Computed values

| Formula | Case | Theory | Remark | Gallium-71 quadrupolar coupling C_Q [MHz] |
|---|---|---|---|---|
| non-crystalline In–Ga–Zn oxide with [In]:[Ga]:[Zn] = 1:4:1 | Ga atom (bonded to 4 O; 2.70 Å from the defect) at an O vacancy (charge +2; the missing O was bonded to 1 In and 2 Ga; nearest metals In at 2.2 Å, Ga at 2.7 Å, Ga at 2.8 Å, In at 3.3 Å and Ga at 3.5 Å) | LAK on r2SCAN geometries | such values missed their lab check; a learned potential made the glass | -22.6 |